First-principles data

When orthorhombic Hg(OH)F (P212121, #19) is calculated with r2SCAN (remark: signs depend on the cell's orientation), the second-harmonic generation coefficient d14 is 0.75 pm/V.